Q: What does hybrid DFT (HSE06) give for an isolated sheet of 14H-lead iodide (P3m1, no. 156) (3L)?
A: The VBM depth below vacuum is 6.7 eV.